First-principles data

Calculations on O on N's site in a stack of amorphous HfO2 and amorphous SiO2 between TiN(001) electrodes with 1.7 more O per nm² (4.2 Å inside the electrode from interface 1 (with the amorphous HfO2), at a site bonded to 6 Ti, 8.6×10¹³ per cm²) with DFT-r2SCAN (remark: one site in one model) yield a length of the shortest bond formed by the O atom, with Ti of 2.14 angstrom and an atoms-in-molecules (AIM) net charge on the oxygen atom of -1.47 e.

Calculations on interstitial O in a stack of orthorhombic Hf0.5Zr0.5O2 between TiN(111) electrodes with 5.6 more O per nm² (N = 6.3×10¹³ cm⁻², inside the electrode at 2.6 Å from interface 1) with DFT-r2SCAN (remark: one site in one model) yield a length of the shortest bond formed by the O atom, with Ti of 1.91 angstrom and an atoms-in-molecules (AIM) net charge on the oxygen atom of -1.19 e.

With DFT-r2SCAN, we obtain for interstitial O in a stack of monoclinic HfO2(001) between TiN(111) electrodes (3.5 Å inside the electrode from interface 1, 6.3×10¹³ per cm²) (remark: one site in one model; the defect moves or rebonds away from this site; only metastable here) a length of the shortest bond formed by the O atom, with Ti of 2.18 angstrom and an atoms-in-molecules (AIM) net charge on the oxygen atom of -1.46 e.

With DFT-r2SCAN, we obtain for interstitial O atom in a TiN(001)/amorphous Al2O3/TiN(001) structure with 5.2 O/nm² added (N = 8.6×10¹³ cm⁻², inside the electrode at 3.2 Å from interface 1) (remark: one site in one model) a length of the shortest bond formed by the O atom, with Ti of 1.9 angstrom and an atoms-in-molecules (AIM) net charge on the oxygen atom of -1.15 e.